RuSn(110) slab (Pm-3m), 9.0 Å slab; r2SCAN; surface formation energy: 1.08 J/m²
YSc<sub>4</sub>In<sub>2</sub>N<sub>7</sub> (C2/m); DD-r2SCANH; calculated widest band gap in the vicinity of the Fermi level: 2.036 eV; calculated HOMO-LUMO energy gap ΔE<sub>HL</sub>: 2.036 eV
SrGe<sub>3</sub> (I4/mmm); PBEsol; electronic density of states near the Fermi level (within about 0.4 eV): 0.405 states/eV per atom
MnGa<sub>4</sub> (R-3m), Cu substitutional on Ga (Cu<sub>Ga</sub>), 1 of 24 replaced; optPBE-vdW; electronic density of states near the Fermi level (within about 0.4 eV): 0.365 states/eV per atom; net μ<sub>spin</sub> per cell: 0.000 μ_B; largest single-site spin moment (m<sub>max</sub>): 0.844 μ_B
SnGa<sub>2</sub>O<sub>4</sub> (Ama2), neutral vacancy on the Sn sublattice (V<sub>Sn</sub>), 42-atom supercell, referenced to the pure elements; PBEsol; defect formation energy: 3.63 eV
TiNb<sub>3</sub>CN<sub>3</sub> (Pm-3m), neutral vacancy on the C sublattice (V<sub>C</sub>), simulation box of 32 atoms; HSE06; electronic density of states near the Fermi level (within about 0.4 eV): 0.359 states/eV per atom
Sr2NiO3Cl, (100) film, about 8 Å thick, with V for the outermost Ni; r2SCAN; net spin moment: 0.21 μB per atom
wolframite-type NiMoO<sub>4</sub>(001) slab, 9.7 Å slab; BEEF-vdW (remark: not the ground state); net spin moment: 0.33 μB per atom